Simulation summary

Q: What does DFT (r2SCAN) give for Rb3K3Cd6AsP5 (P31m)?
A: The enthalpy of formation is -0.5 eV/atom.

Q: What does vdW-DF-cx give for SnAsS3 (C2/m)?
A: The enthalpy of formation is -0.3 eV/atom.

Task: estimate the DFT-PBEsol result for YTiH6 (Fm-3m).
Answer: enthalpy of formation 0.0 eV/atom

Q: What does SevenNet-l3i5 (machine-learned potential) give for ZrVPt2Se8 (P2/m) (remark: doubtful: it includes the strain energy of another functional's geometry)?
A: The enthalpy of formation is -0.6 eV/atom.